DFT results

HSE06 hybrid DFT predicts that a Ni-on-Ti substitution in tetragonal barium titanate (space group P4mm, tetragonal) (remark: the perfect host is probably unstable at 0 K; this charge state isn't settled) has a distance from the Ni atom to its nearest neighbour, O (charge +2) of 1.81 Å and a displacement of the Ni atom from the lattice site (charge +2) of 0.45 Å.
HSE06 hybrid DFT predicts that a Ni-on-Ta substitution in LiNbO3-type lithium tantalate has a distance from the Ni atom to its nearest neighbour, O (charge -1) of 1.88 Å, a displacement of the Ni atom from the lattice site (charge -1) of 0.09 Å, a distance from the Ni atom to its nearest neighbour, O (charge -2) of 1.91 Å, a displacement of the Ni atom from the lattice site (charge -2) of 0.10 Å, a distance from the Ni atom to its nearest neighbour, O (charge -3) of 2.05 Å and a displacement of the Ni atom from the lattice site (charge -3) of 0.11 Å.